We ran r2SCAN+rVV10 on Cl substituting for O (Cl<sub>O</sub>) (4-fold site) in RbFeS<sub>2</sub>O<sub>8</sub> in P-3, no. 147 (1 in 24) (remark: not the ground state) and found that its total magnetic moment per cell is 14 μ_B and its maximum atom-resolved spin moment is 3.937 μ_B. We ran TM on Ga substituting for Cd (site 2 of 3) in MgCd3Te4 in Cm (1 in 12) (remark: doubtful: the moment doesn't fit the electron count, so bands are partly filled on this k-mesh) and found that its total magnetic moment per cell is 0.630 μ_B and its maximum atom-resolved spin moment is 0.150 μ_B. We ran DFT (PBEsol) on B substituting for Ni (B<sub>Ni</sub>) in gamma-Ni<sub>2</sub>SiO<sub>4</sub> (1 in 8) and found that its total magnetic moment per cell is 13 μ_B and its maximum atom-resolved spin moment is 1.564 μ_B. When Ca substituting for Na (site 2 of 2) in Na3Sn2F6Cl in R-3c (1 in 6) is calculated with r2SCAN+rVV10 (remark: doubtful: the cells may be in different spin or electronic states, so their differences needn't come from the stated change), the total magnetic moment per cell is 0.500 μ_B and the maximum atom-resolved spin moment is 0.060 μ_B. When Mo substituting for Ta (Mo<sub>Ta</sub>) in Ta<sub>2</sub>O<sub>5</sub> in Cmmm, no. 65 (8.33% Mo) is calculated with DFT (PBEsol), the total magnetic moment per cell is 1 μ_B and the maximum atom-resolved spin moment is 0.522 μ_B. When a neutral missing Ge atom (v<sub>Ge</sub>) (next to 3 Ca and 6 Mg) in CaMgGe in P31m, no. 157 (27-atom cell) is calculated with BLYP (remark: doubtful), the total magnetic moment per cell is 0.000 μ_B. We ran r2SCAN meta-GGA on Cl substituting for S (Cl<sub>S</sub>) (site 3 of 3) in Ba<sub>6</sub>PtS<sub>5</sub> in C2/m, no. 12 (1 in 15) and found that its total magnetic moment per cell is 0.945 μ_B and its maximum atom-resolved spin moment is 0.021 μ_B. We ran r2SCAN+D3(BJ) on P substituting for O (P<sub>O</sub>) (site 2 of 3) in LaBiAl<sub>2</sub>O<sub>6</sub> in Imm2, no. 44 (16.7% P) (remark: doubtful) and found that its total magnetic moment per cell is 0.036 μ_B and its maximum atom-resolved spin moment is 0.019 μ_B. We ran r2SCAN+rVV10 on a neutral missing As atom (v<sub>As</sub>) (site 3 of 4) in GaAl<sub>5</sub>As<sub>4</sub>Sb<sub>2</sub> in P3m1, no. 156 (48-atom cell) (remark: doubtful: the moment doesn't fit the electron count, so bands are partly filled on this k-mesh) and found that its total magnetic moment per cell is 0.778 μ_B and its maximum atom-resolved spin moment is 0.085 μ_B. We ran vdW-DF on Hf substituting for Ba (Hf<sub>Ba</sub>) (4-fold site) in palmierite-type Ba<sub>3</sub>Nb<sub>2</sub>O<sub>8</sub> (1 in 6) (remark: doubtful: the moment doesn't fit the electron count, so bands are partly filled on this k-mesh) and found that its total magnetic moment per cell is 1.75 μ_B and its maximum atom-resolved spin moment is 1.082 μ_B. When Ir substituting for Ge (Ir<sub>Ge</sub>) in Ge<sub>2</sub>As<sub>2</sub>Te<sub>5</sub> in P-3m1, no. 164 (1 in 8) is calculated with optB86b-vdW (remark: doubtful), the total magnetic moment per cell is 0.491 μ_B and the maximum atom-resolved spin moment is 0.072 μ_B. When a neutral missing Cd atom (v<sub>Cd</sub>) in CdSnSiO<sub>5</sub> in C2/c, no. 15 (48-atom cell) is calculated with DFT (PBEsol), the total magnetic moment per cell is 2 μ_B and the maximum atom-resolved spin moment is 0.456 μ_B. When Ge substituting for Te (Ge<sub>Te</sub>) in NiAs-type MgTe (2.78% Ge) is calculated with EV93, the total magnetic moment per cell is 2.009 μ_B and the maximum atom-resolved spin moment is 0.483 μ_B. We ran AK13 on Nb substituting for Ga (Nb<sub>Ga</sub>) in wurtzite GaP in P6<sub>3</sub>mc, no. 186 (1 in 18) and found that its total magnetic moment per cell is 1.996 μ_B and its maximum atom-resolved spin moment is 1.494 μ_B. We ran DFT (PBEsol) on Li<sub>12</sub>Cu<sub>3</sub>Se<sub>2</sub>Br<sub>13</sub> in Cm, no. 8 (far pair) (remark: doubtful: the moment doesn't fit the electron count, so bands are partly filled on this k-mesh) and found that its total magnetic moment per cell is 0.840 μ_B and its maximum atom-resolved spin moment is 0.393 μ_B. When Bi substituting for Sn (Bi<sub>Sn</sub>) in Rb<sub>2</sub>Sn<sub>2</sub>O<sub>3</sub> in R-3m, no. 166 (25% Bi) is calculated with DFT (PBEsol) (remark: doubtful), the total magnetic moment per cell is 0.264 μ_B and the maximum atom-resolved spin moment is 0.042 μ_B. We ran r2SCAN+rVV10 on Ni substituting for P (Ni<sub>P</sub>) in Zn<sub>2</sub>PN<sub>3</sub> in Cmc2<sub>1</sub>, no. 36 (25% Ni) and found that its total magnetic moment per cell is 1 μ_B and its maximum atom-resolved spin moment is 0.632 μ_B. We ran r2SCAN meta-GGA on Si substituting for O (Si<sub>O</sub>) in bromellite (BeO) (1 in 24) and found that its total magnetic moment per cell is 1.999 μ_B and its maximum atom-resolved spin moment is 0.535 μ_B. We ran HSE06 hybrid DFT on Sb substituting for Se (Sb<sub>Se</sub>) in a sheet of BiSeBr (1 in 12) and found that its total magnetic moment per cell is 1 μ_B and its maximum atom-resolved spin moment is 0.297 μ_B. We ran DFT (PBEsol) on Ta substituting for Ag in chalcopyrite AgInS2 in I-42d (1 in 10) (remark: doubtful: the moment doesn't fit the electron count, so bands are partly filled on this k-mesh) and found that its total magnetic moment per cell is 0.995 μ_B and its maximum atom-resolved spin moment is 0.371 μ_B. We ran PBEsol+D3(BJ) on Cu substituting for Cd (site 3 of 3) in MgCd5S6 in R3 (1 in 20) and found that its total magnetic moment per cell is 1 μ_B and its maximum atom-resolved spin moment is 0.333 μ_B. We ran r2SCAN+rVV10 on vanadium substituting for Sr in SrWO<sub>4</sub> in C2/c, no. 15 (1 in 4) and found that its total magnetic moment per cell is 3 μ_B and its maximum atom-resolved spin moment is 2.363 μ_B. We ran r2SCAN meta-GGA on Ba substituting for Nb (Ba<sub>Nb</sub>) in wolframite-type ScNbO<sub>4</sub> (1 in 4) and found that its total magnetic moment per cell is 3 μ_B and its maximum atom-resolved spin moment is 0.511 μ_B. We ran HLE16 on neutral Co on the Sb site (Co<sub>Sb</sub>) (next to 2 Co) in RhCo<sub>3</sub>Sb<sub>12</sub> in R-3, no. 148 (32-atom cell) (remark: doubtful: the moment doesn't fit the electron count, so bands are partly filled on this k-mesh) and found that its total magnetic moment per cell is 2.27 μ_B and its maximum atom-resolved spin moment is 1.919 μ_B.